Calculated properties

PBEsol+DMFT at 600 K run on hexagonal FeWN₂ [P6₃/mmc, No. 194], double counting: following, kelvin: 600 finished: magnetic ions' share of the states at the poorer edge of the gap by DMFT, taken as 0 if there is no gap or a wide band sets it = 53 %